DFT results

Q: What does RPBE ΔSCF on r2SCAN+rVV10 geometries give for an O atom (bonded to H and C, and to Rh of the surface) of intact adsorbed CF3COOH on pristine rhodium (111) substrate (coverage 1.01 per nm²) (remark: not checked against measurements)?
A: The ΔBE(O 1s) vs. O bonded to H and C in CF3COOH(g), bare-surface work function added is -3.85 eV.

Q: What does scalar-relativistic MP2 give for a single gas-phase pair of neutral Be and K atoms (lowest electronic state found, spin-unrestricted) (remark: unlike r2SCAN's)?
A: The net unpaired electron count at an internuclear distance of 0.7 Å is 1, the net unpaired electron count at an internuclear distance of 1.1 Å is 1, the net unpaired electron count at an internuclear distance of 1.2 Å is 1 and the net unpaired electron count at an internuclear distance of 1.6 Å is 1.

Q: What does B2GP-PLYP-D3(BJ)//ωB97X-D3(BJ) give for the gas-phase dissociation 4-ClC6H4NH2 → C6H5ClN (SMILES [NH]c1ccc(Cl)cc1) + H (parent molecule: 4-chloroaniline) (remark: not checked against measurements; spin-contaminated)?
A: The bond dissociation energy D_0 is 3.98 eV.

Q: What does LAK with a full core hole on r2SCAN geometries give for an O atom (neighbours Zn at 2.01 Å (which has 4 O), Zn at 2.01 Å (4 O), In at 2.15 Å (6 O), In at 2.24 Å (6 O); 2.38 Å from the defect) at an O vacancy (charge +2; the missing O was bonded to 2 In and 1 Zn; nearest metals In at 2.0 Å, In at 2.1 Å, Zn at 2.3 Å, Ga at 3.1 Å and Zn at 3.2 Å) in amorphous InGaZnO4 of low density (5.24 g/cm³) (remark: such values missed their lab check; a learned potential made the glass; includes a lasting rearrangement of the glass)?
A: The O K-edge NEXAFS onset shift referenced to the same atom without the defect is -0.09 eV and the O K-edge XAS centroid shift vs. the same atom in the defect-free structure is -0.25 eV.

Task: estimate the HSE06 ΔSCF result for an O atom (bonded to 1 H at 0.97 Å and 2 Hf at 2.06 to 2.17 Å; bonded to the added H; 0.5 Å into the monoclinic HfO2 from the interface) at an O vacancy with added 2 H (charge +4; 0.9 Å into the amorphous SiO2 from the interface) in a stack of (001)-oriented monoclinic HfO2 on amorphous SiO2 (remark: atoms' shifts narrowly missed their lab check; one small model of the interface; includes a wider rearrangement of the stack; atoms move off their sites; the passivant doesn't stay bonded at the defect; the defect has rebonded away from its first site).
Answer: O 1s XPS chemical shift from the mean line inside the monoclinic HfO2 layer of the defect-free stack 2.89 eV

Q: What does ωB97M-V//ωB97X-D3(BJ) give for the gas-phase insertion pathway from InF3 + SiH2 to In(SiH2F)F2?
A: The enthalpy of reaction at 298 K is -353.4 kJ mol⁻¹, the reaction Gibbs free energy (T = 100 °C, p = 1 bar) is -301.1 kJ mol⁻¹, the reaction Gibbs free energy (T = 200 °C, p = 1 bar) is -286.3 kJ mol⁻¹, the reaction Gibbs free energy (T = 300 °C, p = 1 bar) is -271.5 kJ mol⁻¹ and the reaction Gibbs free energy (T = 400 °C, p = 1 bar) is -256.7 kJ mol⁻¹.

Task: estimate the scalar-relativistic ωB97M-V result for an isolated pair of neutral B and Sc atoms (lowest electronic state found, relative to the separate atoms) (remark: not checked against measurements).
Answer: interatomic potential at 0.1 Å 7851.7 eV, interatomic potential at 0.125 Å 5527.4 eV, interatomic potential at 0.15 Å 4095.1 eV, interatomic potential at 0.2 Å 2452.3 eV, interatomic potential at 0.25 Å 1560.1 eV and interatomic potential at 0.3 Å 1035.1 eV

Task: estimate the RPBE on r2SCAN+rVV10 geometries result for single Mo atom on free-standing ML 1H-WS2 with one empty S column (remark: not checked against measurements; assumes that the spin changes freely).
Answer: out-of-plane migration barrier through the layer from the landing site 3.55 eV

Q: What does RPBE on r2SCAN+rVV10 geometries give for isolated chromium atom on a free-standing hexagonal BN monolayer with a divacancy (remark: not checked against measurements; leaving the opening costs more)?
A: The out-of-plane migration barrier through the layer from the landing site is 0.19 eV.

Task: estimate the rev-vdW-DF2 result for GaMe3 adsorbed on W(110), with half a layer of O in threefold hollows (2×1) (coverage 0.88 per nm², intact) (remark: not checked against measurements; at best metastable, as a reacted form is lower in r2SCAN+rVV10).
Answer: E_slab+ads − E_slab − E_ads,free -0.64 eV

Task: estimate the CCSD(T)//ωB97X-D3(BJ) result for dissociative electron capture by PO to give P + O⁻ in the gas phase (remark: not checked against measurements).
Answer: E_th (thermochemical, 0 K) 4.60 eV

Task: estimate the ωB97M-V//PBE0-D3(BJ) result for the gas-phase reaction ZrCp(NMe2)3 + HF → ZrCpF(NMe2)2 + HNMe2 (remark: not checked against measurements).
Answer: reaction enthalpy at 298 K -121.6 kJ mol⁻¹, ΔG_rxn at 298 K and 1 bar -131 kJ mol⁻¹, ΔG_rxn at 500 K and 1 bar -138 kJ mol⁻¹ and ΔG_rxn at 700 K and 1 bar -144 kJ mol⁻¹

Task: estimate the RPBE on rescaled r2SCAN geometries result for a free-standing 0.59 nm thick (001) film of NbAs (niobium arsenide) (I41md) (4 atomic layers, unlike faces with the top one Nb-terminated, with 8.3 H atoms/nm² adsorbed in an ordered layer on the top face, 300 K, current along the more conductive in-plane <100> axis) (remark: not checked against measurements; functionals differ widely on its moments).
Answer: ballistic conductance per unit width for a Fermi level shift of -0.2 eV 4.17 G₀/nm, ballistic conductance per unit width for a Fermi level shift of -0.1 eV 3.75 G₀/nm, ballistic conductance per unit width for a Fermi level shift of +0.1 eV 3.25 G₀/nm and ballistic conductance per unit width for a Fermi level shift of +0.2 eV 3.16 G₀/nm

Q: What does scalar-relativistic PBE0 give for a single gas-phase pair of neutral Ne and Au atoms (lowest electronic state found, relative to the separate atoms) (remark: not checked against measurements)?
A: The interatomic potential at 0.6 Å is 659.4 eV, the interatomic potential at 0.7 Å is 385.3 eV, the interatomic potential at 0.8 Å is 235.0 eV, the interatomic potential at 0.9 Å is 146.8 eV, the interatomic potential at 1 Å is 92.92 eV and the interatomic potential at 1.1 Å is 59.48 eV.

Task: estimate the r2SCAN + T-matrix and Boltzmann transport result for a niobium atom occupying a carbon lattice site (NbC) in 4H-SiC (4H polytype, quasi-cubic (k) C site, charge +1, Nb relaxed off the site, no free-carrier scattering, 1e20 defects/cm³, 300 K, relaxation-time approximation) (remark: this method missed its lab check on dopants that give free carriers; the defect's scattering is probably a little low).
Answer: phonon frequency at 50% thermal conductivity accumulation 2.1 THz and phonon mean-free-path threshold below which 50% of heat conduction occurs 2400 nm

Q: What does ωB97M-V without VV10//ωB97X-D3(BJ) give for gaseous ZnClI (name: chloroiodozinc) (remark: not checked against measurements)?
A: The isotropic static electronic polarizability is 10.9 Å^3.